Simulation summary

Task: estimate the LAK result for orthorhombic Ca-Au-Cu compound CaAuCu (space group Imm2).
Answer: theoretical E_gap 0.0 eV